Formula; System; Functional; Remark; Shortest bond length Ga-As [Å]; Longest bond length Ga-As [Å]; Bond length Ga-O (to the adsorbate) [Å]
clean (110) surface of GaAs; "surface Ga atom (bonded to 3 As, and to O of the adsorbate; 0.3 Å below the adsorbate-free surface's top heavy atom) beside the adsorbed product of the step MeOH → OMe* + H* (MeOH dissociates at a bond to H), adsorbed at an areal density of 0.74/nm²"; r2SCAN+rVV10; the product may have lower forms; 2.43; 2.57; 1.81